Computed values

Meep, on r²SCAN run on Mg2RuB6 (space group Pbam) finished: wire-grid extinction ratio (ER) at λ = 248 nm = 30.8 dB, WGP transmission T (λ = 248 nm) = 45 %
Meep, on r²SCAN run on hafnium titanium boride (HfTiB₄) (space group P6/mmm, #191) finished: wire-grid extinction ratio (ER) at λ = 248 nm = 34.1 dB, WGP transmission T (λ = 248 nm) = 44 %
Meep, on r²SCAN with the gap of HSE06 run on MoO3 (space group R-3c) finished: wire-grid extinction ratio (ER) at λ = 248 nm = 30.7 dB, WGP transmission T (λ = 248 nm) = 46 %
Meep, on r²SCAN with the gap of HSE06 run on LiBa₂GaP₂S (space group I4̄m2, #119) finished: wire-grid extinction ratio (ER) at λ = 248 nm = 46.8 dB, WGP transmission T (λ = 248 nm) = 39 %
Meep, on r²SCAN with the gap of HSE06 run on lead titanium oxide (Pb₆TiO₈) (space group P2₁/c, #14), gap: HSE06, wavelength: 248, period: 100, width: 30, height: 150 finished: wire-grid extinction ratio (ER) at λ = 248 nm = 49.9 dB, WGP transmission T (λ = 248 nm) = 41 %
Meep, on r²SCAN with the gap of HSE06 run on tungsten oxide (WO₃) (space group R3̄c, #167) finished: wire-grid extinction ratio (ER) at λ = 248 nm = 34.6 dB, WGP transmission T (λ = 248 nm) = 44 %
Meep, on r²SCAN with the gap of HSE06 run on rubidium tantalum nitride (RbTaN₂) (space group I4̄2d, #122) finished: wire-grid extinction ratio (ER) at λ = 248 nm = 23.8 dB, WGP transmission T (λ = 248 nm) = 44 %
Meep, on r²SCAN with the gap of HSE06 run on BaCa₂PN (space group P6₃/mmc, #194) finished: wire-grid extinction ratio (ER) at λ = 248 nm = 35.5 dB, WGP transmission T (λ = 248 nm) = 44 %
Meep, on r²SCAN+D4 run on Ta₄C₃S₂ (space group P3̄m1, #164) finished: wire-grid extinction ratio (ER) at λ = 248 nm = 39.7 dB, WGP transmission T (λ = 248 nm) = 43 %
Meep, on r²SCAN run on Os₅Al₃ intermetallic (space group P4/mmm, #123) finished: wire-grid extinction ratio (ER) at λ = 248 nm = 28.7 dB, WGP transmission T (λ = 248 nm) = 48 %
Meep, on r²SCAN run on barium tantalum niobium oxide (Ba₂Ta₅Nb₁₀O₃₂) (space group P1̄, #2), gap: HSE06, wavelength: 248, period: 100, width: 30, height: 150 finished: wire-grid extinction ratio (ER) at λ = 248 nm = 40.7 dB, WGP transmission T (λ = 248 nm) = 38 %
Meep, on r²SCAN with the gap of HSE06 run on barium hafnium titanium sulfide (Ba₃Hf₂TiS₉) (space group P6₃/mmc, #194) finished: wire-grid extinction ratio (ER) at λ = 248 nm = 17.7 dB, WGP transmission T (λ = 248 nm) = 49 %
Meep, on r²SCAN run on Hf3Al3C5 (space group P63/mmc) finished: wire-grid extinction ratio (ER) at λ = 248 nm = 43.8 dB, WGP transmission T (λ = 248 nm) = 42 %
Meep, on r²SCAN+rVV10 with the gap of HSE06 run on chalcopyrite LiGaTe₂ finished: wire-grid extinction ratio (ER) at λ = 248 nm = 59.4 dB, WGP transmission T (λ = 248 nm) = 41 %
Meep, on r²SCAN with the gap of HSE06 run on strontium calcium magnesium telluride (Sr₅Ca₄MgTe₁₀) (space group P2/m, #10) finished: wire-grid extinction ratio (ER) at λ = 248 nm = 47.1 dB, WGP transmission T (λ = 248 nm) = 40 %
Meep, on r²SCAN+rVV10 with the gap of G0W0 from r²SCAN run on platinum zirconium selenide (Pt₂ZrSe₄) (space group I4₁/a, #88), gap: G0W0, wavelength: 248, period: 100, width: 30, height: 150 finished: wire-grid extinction ratio (ER) at λ = 248 nm = 37.4 dB, WGP transmission T (λ = 248 nm) = 44 %
Meep, on r²SCAN+rVV10 run on ZrIr₂CdBi₂ intermetallic (space group I4̄2d, #122) finished: wire-grid extinction ratio (ER) at λ = 248 nm = 35.0 dB, WGP transmission T (λ = 248 nm) = 45 %
Meep, on r²SCAN with the gap of HSE06 run on bismuth aluminum sulfide (BiAlS₃) (space group Pnma, #62) finished: wire-grid extinction ratio (ER) at λ = 248 nm = 37.9 dB, WGP transmission T (λ = 248 nm) = 43 %
Meep, on r²SCAN+rVV10 run on Hf₄AsN₄Br₂ (space group R3̄m, #166), gap: HSE06, wavelength: 248, period: 100, width: 30, height: 150 finished: wire-grid extinction ratio (ER) at λ = 248 nm = 48.8 dB, WGP transmission T (λ = 248 nm) = 40 %
Meep, on r²SCAN with the gap of HSE06 run on barium hafnium sulfide (BaHfS₃) (space group P6₃/mmc, #194) finished: wire-grid extinction ratio (ER) at λ = 248 nm = 30.9 dB, WGP transmission T (λ = 248 nm) = 46 %
Meep, on r²SCAN+rVV10 with the gap of HSE06 run on Ca3SnTe4 (space group Pm-3m) finished: wire-grid extinction ratio (ER) at λ = 248 nm = 36.4 dB, WGP transmission T (λ = 248 nm) = 43 %
Meep, on r²SCAN with the gap of HSE06 run on Li₆Mg₂CdSi₃Te₁₂ (space group I4̄, #82) finished: wire-grid extinction ratio (ER) at λ = 248 nm = 63.8 dB, WGP transmission T (λ = 248 nm) = 41 %
Meep, on r²SCAN run on barium osmium iridium phosphide (BaOsIrP₂) (space group I4̄m2, #119) finished: wire-grid extinction ratio (ER) at λ = 248 nm = 32.8 dB, WGP transmission T (λ = 248 nm) = 45 %
Meep, on r²SCAN run on Fe₅Al₃ intermetallic (space group Im3̄m, #229) finished: wire-grid extinction ratio (ER) at λ = 248 nm = 23.0 dB, WGP transmission T (λ = 248 nm) = 44 %
Meep, on r²SCAN with the gap of HSE06 run on Mg₂SiTe₄ (space group I4̄, #82) finished: wire-grid extinction ratio (ER) at λ = 248 nm = 49.4 dB, WGP transmission T (λ = 248 nm) = 39 %
Meep, on r²SCAN run on tungsten ruthenium boride (WRuB₄) (space group P6̄m2, #187) finished: wire-grid extinction ratio (ER) at λ = 248 nm = 37.3 dB, WGP transmission T (λ = 248 nm) = 43 %
Meep, on r²SCAN run on Y₆C₂O₂N (space group C2/m, #12) finished: wire-grid extinction ratio (ER) at λ = 248 nm = 20.1 dB, WGP transmission T (λ = 248 nm) = 52 %
an index that was given by hand run on cadmium titanium nitride (CdTiN₂) (space group Pna2₁, #33), gap: HSE06, wavelength: 248, period: 100, width: 30, height: 150 (remark: a lower bound, with an index that was given by hand) finished: wire-grid extinction ratio (ER) at λ = 248 nm = 66.1 dB
Meep, on r²SCAN with the gap of HSE06 run on Sn₆SiO₈ (space group F4̄3m, #216) finished: wire-grid extinction ratio (ER) at λ = 248 nm = 38.4 dB, WGP transmission T (λ = 248 nm) = 44 %
Meep, on r²SCAN+U run on copper palladium oxide (CuPd₃O₆) (space group Cmmm, #65) finished: wire-grid extinction ratio (ER) at λ = 248 nm = 18.5 dB, WGP transmission T (λ = 248 nm) = 43 %
Meep, on r²SCAN run on Sc2C (space group P-3m1) finished: wire-grid extinction ratio (ER) at λ = 248 nm = 23.4 dB, WGP transmission T (λ = 248 nm) = 44 %
Meep, on r²SCAN with the gap of HSE06 run on mercury zinc telluride (Hg₂ZnTe₃) (space group Imm2, #44) finished: wire-grid extinction ratio (ER) at λ = 248 nm = 40.0 dB, WGP transmission T (λ = 248 nm) = 43 %